Simulation summary

rhombohedral AgLaF$_{4}$ in R$\bar{3}$m, rhombohedral, neutral native F interstitial ($\mathrm{F_{i}}$), 24-atom cell / PBEsol (remark: doubtful) / net spin magnetic moment per cell: 1 Bohr magnetons / maximum local spin moment: 0.265 Bohr magnetons